| Crystal | Space group | Theory | Voigt–Reuss–Hill shear modulus [GPa] | E$_{Hill}$ [GPa] | Highest Γ-point phonon frequency of the simulation cell [cm-1] | Mixing enthalpy with respect to Cc Cu$_{2}$GeSe$_{3}$ and Cc Cu$_{2}$GeS$_{3}$ [meV per atom] | VRH Poisson's ratio | Polycrystalline P-wave velocity [km/s] |
|---|---|---|---|---|---|---|---|---|
| Cu2GeSeS2 | Cc | SevenNet-0+D3(BJ) (machine-learned potential) | 17.25 | 48.05 | 354.5 | 10.41 | 0.392 | 4.418 |